Within r2SCAN+rVV10, wurtzite Al0.75Sc0.25N with As on 8.33% of the anion sites (stress-free, one quasi-random Al36Sc12N44As4 cell) (remark: this method missed its lab check) is found to have an electromechanical coupling coefficient k_t² of 13.3 %.
wurtzite ZnO with Ge on 4.17% of the cation sites and compensating vacancies on 4.17% of the cation sites (stress-free, one quasi-random Zn44Ge2O48 cell) was studied in LDA (remark: not checked against measurements), where its electromechanical coupling coefficient k_t² equals 7.8 %.
Within r2SCAN+rVV10, B-doped wurtzite AlN with B on 4.17% of cation sites ((0001) film, in-plane biaxial strain -2%, a single quasi-random Al₄₆B₂N₄₈ configuration) (remark: this method missed its lab check) is found to have an electromechanical coupling coefficient k_t² of 3.2 %.
In-doped wurtzite AlN with In on 25% of cation sites (stress-free, Al₃₆In₁₂N₄₈ SQS supercell, one configuration) was studied in r²SCAN (remark: the same calculation in r2SCAN+rVV10 missed its lab check), where its electromechanical coupling coefficient k_t² equals 5.2 %.